Crystal & Space group & Case & Functional & Remark & Result \\
\hline
MgHg$_{3}$Se$_{4}$ & No. 121 & (101)-oriented surface, terminated by half a plane of Hg over Se and Hg, from the bulk band edges & HSE06 hybrid DFT & - & ionization potential 6.45 eV \\
cubic InP & No. 216 & O$_\text{P}$–Sn$_\text{In}$ center & r2SCAN meta-GGA & - & binding energy (positive if they attract) (O_P(+1) + Sn_In(+1) → O_P–Sn_In(+2)) -0.54 eV \\
Zr$_{2}$V$_{2}$C$_{3}$ & No. 12 & - & r2SCAN meta-GGA & - & formation energy -0.81 eV/atom \\
CdZnS$_{2}$ & No. 26 & (010)-oriented surface, terminated by S over Zn & r2SCAN meta-GGA & - & calculated gap at face 1.79 eV \\
Mn3C2 & R-3c & (01-12) surface, ending in Mn over C & r2SCAN meta-GGA & - & moment within spheres of topmost atoms (Mn) 2.77 μB \\
BaBiSbO6 & P-31c & Sb vacancy, in equilibrium with the phases into which the crystal would decompose & r2SCAN with HSE06 band edges & - & formation energy with Fermi level at valence band top (charge +3) -0.49 eV; formation energy with Fermi level at valence band top (charge +2) 0.32 eV; formation energy with Fermi level at valence band top (charge +1) 1.73 eV; formation energy with Fermi level at valence band top (charge 0) 4.01 eV; formation energy with Fermi level at valence band top (charge -2) 10.09 eV; formation energy with Fermi level at valence band top (charge -4) 16.97 eV \\
CsTeSe$_{3}$ & No. 14 & point defect S$_\text{Se}$, 4e (0.12, 0.6, 0.47), under optimal growth conditions for forming this defect & r2SCAN+rVV10 with HSE06 band edges & further charges may be stable & formation energy with Fermi level at valence band top (charge +2) 1.00 eV; formation energy with Fermi level at valence band top (charge 0) 0.05 eV; formation energy with Fermi level at valence band top (charge -2) 1.84 eV \\
KNbS$_{2}$ & No. 194 & point defect O$_\text{S}$, optimal growth conditions for forming the defect & r2SCAN with HSE06 band edges & - & formation energy with Fermi level in mid gap 1.16 eV \\
BaPt2S3 & P41212 & (100) surface, ending in Pt over S & r2SCAN meta-GGA & - & tensile surface stress averaged over directions -0.1 N/m \\
LaPS$_{4}$ & No. 142 & point defect H$_\text{i}$, optimal growth conditions for forming the defect & r2SCAN+rVV10 with HSE06 band edges & further charges may be stable & formation energy with Fermi level at valence band top (charge +1) -0.42 eV; formation energy with Fermi level at valence band top (charge 0) 2.10 eV; formation energy with Fermi level at valence band top (charge -1) 4.38 eV \\
YICl & C2/m & - & HSE06 hybrid DFT & - & calculated layer band gap 1.11 eV \\
SrVO$_{2}$(SeO$_{3}$)F & No. 61 & point defect Vac$_\text{O}$, Wyckoff position 8c at (0.13, 0.61, 0.39) & HSE06 hybrid DFT & further charges may be stable & transition level above valence band (+2/+1) 2.16 eV; transition level below conduction band (+2/+1) 2.33 eV; transition level above valence band (+1/0) 2.50 eV; transition level below conduction band (+1/0) 1.98 eV \\
diamond cubic Si & No. 227 & Ge$_\text{Si}$–N$_\text{Si}$ center & r2SCAN meta-GGA & - & transition level above valence band (+1/0) 0.04 eV; transition level above valence band (0/-1) 0.63 eV \\
monoclinic Ga$_{2}$O$_{3}$ & - & S$_\text{O}$–O$_\text{i}$ center & PBE0 & - & transition level above valence band (0/-2) 4.50 eV \\
RbLiHfS$_{3}$ & No. 63 & point defect V$_\text{Rb}$ & r2SCAN with HSE06 band edges & further charges may be stable & zero phonon line (electron capture at charge 0) 2.24 eV; relaxation energy (electron capture at charge 0) 1.12 eV; mean phonon energy (electron capture at charge 0) 25 meV; lower bound on the Huang Rhys factor (electron capture at charge 0) 44.4; classical barrier to nonradiative capture (electron capture at charge 0) 0.28 eV; emission peak if radiative (electron capture at charge 0) 1.11 eV \\
C$_{26}$H$_{22}$Bi$_{2}$Br$_{6}$S$_{4}$ & No. 2 & (01$\bar{1}$)-oriented surface, terminated by H over H and Br, from the bulk band edges & HSE06 hybrid DFT & - & ionization potential 5.55 eV \\
cubic RuSe$_{2}$ & - & (111)-oriented surface, terminated by 3 Se over Se, from the bulk band edges & HSE06 hybrid DFT & - & electron affinity 5.28 eV \\
Ti2CrPt & P4/mmm & (001) surface, ending in half a plane of Pt over Ti & r2SCAN meta-GGA & - & outer atoms move out from slab middle (Pt) -0.21 Å \\
Ag7PS6 & P213 & interstitial S & HSE06 hybrid DFT & - & transition level above valence band (+2/+1) 0.21 eV; transition level below conduction band (+2/+1) 1.75 eV; transition level above valence band (+1/0) 0.61 eV; transition level below conduction band (+1/0) 1.36 eV \\
Ca2Ge7O16 & P-4b2 & N on O's site, site 8i at 0.07 0.86 0.34 & HSE06 hybrid DFT & - & emission width at 300 K (hole capture at charge -1) 0.73 eV \\
CaY2S4 & Pnma & Li on Ca's site, in the growth that favours it most & r2SCAN with HSE06 band edges & further charges may be stable & formation energy with Fermi level at valence band top (charge +3) 0.60 eV; formation energy with Fermi level at valence band top (charge +1) 1.15 eV; formation energy with Fermi level at valence band top (charge -1) 1.75 eV \\
Zn$_{2}$(BO$_{3}$)(OH) & No. 4 & (10$\bar{2}$)-oriented surface, terminated by ZnO over Zn, from the bulk band edges & HSE06 hybrid DFT & - & ionization potential 7.63 eV \\
TaRu$_{7}$ & No. 187 & (10$\bar{1}$0)-oriented surface, terminated by 2 Ru over TaRu & r2SCAN meta-GGA & - & work function 4.65 eV \\
cubic SrHfO$_{3}$ & No. 221 & (210)-oriented surface, terminated by HfO$_{2}$ over SrO, from the bulk band edges & HSE06 hybrid DFT & - & electron affinity 0.77 eV \\